DFT results

HfCuGe [P63/mmc, hexagonal] was studied in PET-OMat-S (machine-learned potential), where its E_form equals -0.44 eV per atom.